| crystal | case | functional | remark | result |
|---|---|---|---|---|
| [AlMe2Cl]2 adsorbed on α-cristobalite SiO2(101) with 4.9 single silanols per nm² | coverage 0.61 per nm², intact | rev-vdW-DF2//r2SCAN+rVV10 | the same calculation in r2SCAN+rVV10 missed its lab check; partly dissociated, with a bond stretched by over 18% | binding energy to the surface (negative if bound) -0.79 eV |
| elementary step Mo(PF3)* → Mo* + PF3* on the Si-terminated Mo3Si(110) slab | - | harmonic transition-state theory on r2SCAN+rVV10//rev-vdW-DF2 | the same calculation in rev-vdW-DF2 missed its lab check on barriers; no saddle was found on the path | log10(kf/s⁻¹) at 200 °C 0.6; log10(kf/s⁻¹) at 300 °C 3.1; log10(kf/s⁻¹) at 400 °C 4.9; log10 of the reverse rate constant in s⁻¹ at 300 °C, per site at unit coverages 2.8 |